Simulation summary

## CH3C(C)CH* → CH2C(C)CH* + H* step on the (101) face of Al/Cu-terminated θ-CuAl2
harmonic transition-state theory on rev-vdW-DF2 results
remark: this method missed its lab check on barriers
log10 of the forward rate constant in s⁻¹ at 200 °C: -0.9
log10 of the forward rate constant in s⁻¹ at 300 °C: 1.5
log10 of the forward rate constant in s⁻¹ at 400 °C: 3.2
log10 of the site-normalized backward rate constant in s⁻¹ at unit coverages, 300 °C: 5.1

## FSG (SiOF) with 7 at.% F (modeled as Si36F8O68), reaction Si-O + HBr → Si-Br + H-O of one molecule with one Si-O bond, representative scissile bond of 1.62 Å, attacked Si center 4-fold coordinated by O, departing O 2-fold by Si with a bond angle of 142°
PBE0-D3(BJ) on r2SCAN+rVV10 geometries results
remark: the glass is a bond-switching model
calculated supercell bandgap at the Γ point prior to insertion of the molecule: 8.47 eV
calculated zone-center band gap of the supercell with the intact molecule next to the reaction site: 7.13 eV
calculated Γ-point electronic gap of the cell in the reaction's final state: 7.42 eV

## fluorinated bixbyite In2O3(111), with 3.4 F per nm², ligand transfer F* + SOCl2 → Cl* + SOFCl, which hands Cl to a top In atom (originally bonded to 3 O and 3 F), 1.78 nm² cell
RPBE//r2SCAN+rVV10 results
remark: r2SCAN+rVV10 missed its lab check on barriers; a higher saddle may lie on the way; the barrier may be largely the molecule's release from another site; the reagent may bind far more strongly at the surface's O
activation energy E_a, referenced to the adsorbed state: 1.15 eV

## Ca-substituted polar orthorhombic Hf0.25Zr0.75O2 with Ca on 6.25% of cation sites and 3.12% of the O sites vacant to compensate it, 0 GPa, Zr23Hf7Ca2O62 quasirandom supercell, single configuration
r2SCAN+rVV10 results
orientationally averaged static dielectric constant, clamped cell: 24.0
clamped static relative permittivity along a (long axis): 20.7
static dielectric tensor component ε_22 at constant strain: 24.4
polar-axis (c) static dielectric constant, strain-clamped: 26.9